Computed values

We ran r2SCAN + T-matrix and Boltzmann transport on the Ce(C) defect in diamond (C) (charge +2, defect conc. 1E20 cm-3, w/o free-carrier scattering) (remark: this method missed its lab check on dopants that give free carriers) and found that its relative lowering of the 300 K lattice thermal conductivity is 84 % and its increase in thermal resistivity at 300 K is 2.3 m K/kW.
We ran PBEsol (partly with r2SCAN force constants) + T-matrix and Boltzmann transport on S on C's site in 4H-SiC in P63mc (4H polytype, hexagonal (h) C site, neutral, 1e20 defects/cm³, averaged over directions) (remark: the same calculation in r2SCAN missed its lab check; from a small supercell, whose images affect the defect strongly) and found that its relative lowering of the 300 K lattice thermal conductivity is 49 % and its increase in thermal resistivity at 300 K is 2.2 m K/kW.
We ran PBEsol (partly with r2SCAN force constants) + T-matrix and Boltzmann transport on the B(i) defect in 2H-AlN (defect charge +1, conc. 1E20 cm-3, w/o free-carrier scattering, directional avg.) (remark: the same calculation in r2SCAN missed its lab check on dopants that give free carriers; the defect's scattering is probably a little low) and found that its relative lowering of the 300 K lattice thermal conductivity is 54 % and its increase in thermal resistivity at 300 K is 3.8 m K/kW.
We ran r2SCAN + T-matrix and Boltzmann transport on the P(O) defect in corundum (Al2O3) (defect conc. 1E20/cm³, zero charge, 1 unpaired e⁻, directional avg.) (remark: this method missed its lab check; leaves out scattering by the defect's spin or reorientation) and found that its relative lowering of the 300 K lattice thermal conductivity is 25 % and its increase in thermal resistivity at 300 K is 8.6 m K/kW.
When the C(Ga) defect in ZB GaAs (charge +1, defect conc. 1E20 cm-3, w/o free-carrier scattering) is calculated with r2SCAN + T-matrix and Boltzmann transport (remark: this method missed its lab check on dopants that give free carriers; the defect's scattering is probably a little low), the relative lowering of the 300 K lattice thermal conductivity is 30 % and the increase in thermal resistivity at 300 K is 10 m K/kW.
We ran PBEsol (partly with r2SCAN force constants) + T-matrix and Boltzmann transport on the Sb(Ga) defect in alpha-Ga2O3 (neutral defects, 1 × 10²⁰ cm⁻³, directionally averaged) (remark: the same calculation in r2SCAN missed its lab check) and found that its relative lowering of the 300 K lattice thermal conductivity is 15 % and its increase in thermal resistivity at 300 K is 11 m K/kW.
We ran HSE06 (partly with r2SCAN force constants) + T-matrix and Boltzmann transport on the Ta(Si) defect in diamond cubic Si (charge-neutral paramagnetic centers with 1 unpaired electron, N_def = 1×10^20 cm^-3) (remark: the same calculation in r2SCAN missed its lab check; leaves out scattering by the defect's spin or reorientation; rough, as its electronic state depends on the k-points) and found that its relative lowering of the 300 K lattice thermal conductivity is 70 % and its increase in thermal resistivity at 300 K is 13 m K/kW.